Computed values

Task: estimate the r²SCAN result for ordered Nb₀.₇₅Ta₀.₂₅Mo [No. 123].
Answer: mean density of states in a window of roughly ±0.2 eV centred on EF 0.624 states/eV per atom, arithmetic mean of the Voigt and Reuss shear moduli 77.38 GPa, VRH-averaged elastic modulus E 208.6 GPa, C11 397.5 GPa, C12 145.5 GPa and C13 143.8 GPa